crystal  symmetry  case  theory  remark  result  measured
hcp elemental iron  -  -  HSE  -  calculated band gap 0.00 eV  Fe (Im-3m): band gap 0 eV (a metal, no gap)
Ga4AlAs2Sb3  Imm2  -2% biaxial strain in the (100) plane  PET-OMAD-S (machine-learned potential)  -  energy relative to the unstrained cell 7.580 meV/atom; mean in-plane stress, positive in tension -2.319 GPa  -
CoNiP  P4/nmm, no. 129  biaxial ε_∥ = +3%, (100) plane  GGA-PBEsol  -  volume 10.8 Å³ per atom  -
Pd3NiZn2  P4/mmm  -  GGA-PBEsol  -  magnetic moment 0.09 μB per atom  -
BaIrPtSe6  P312, no. 149  -  HSE  doubtful: it includes the strain energy of another functional's geometry  formation energy -0.52 eV per atom  -
ScCoNiGe2  I-4m2, no. 119  -  r²SCAN  -  density of states within about 0.2 eV of the Fermi level 0.471 states/eV per atom; spin polarisation near the Fermi level 15.77 %; largest spin moment on one atom 1.022 μB  -
WMn2Zn  P4/mmm, no. 123  -  r²SCAN  -  density of states within about 0.2 eV of the Fermi level 0.647 states/eV per atom; mean Fermi velocity 3.349 10⁵ m/s; spin polarisation near the Fermi level 27.99 %; largest spin moment on one atom 3.335 μB  -
FeCoNi6  P4/mmm, no. 123  -  LDA  -  orbital moment of the most magnetic element 0.058 μB; Poisson's ratio (Hill average) 0.300; longitudinal speed of sound in a polycrystal 6.553 km/s; transverse speed of sound in a polycrystal 3.501 km/s; elastic Debye temperature 538.0 K  -
Y4HfZr3O14  R-3m, no. 166  -  LAK  doubtful: it includes the strain energy of another functional's geometry  formation energy -3.89 eV per atom  -
Ag3Al5  Cm, no. 8  biaxial ε_∥ = +1%, (001) plane  r²SCAN  -  lattice constant a 18.08 Å; lattice constant b 2.952 Å; lattice constant c 4.970 Å; density 5.764 g/cm³; mean distance to the nearest neighbour 2.756 Å; shortest distance from Ag to its first shell of neighbours 2.724 Å  -
YTiTaO6  P-31c  -  SOGGA11  -  bulk modulus 141 GPa  -
TaHf7N4  P3m1, no. 156  same cell size and shape as TaNb7N4  HSE12s  -  calculated band gap 0.00 eV  -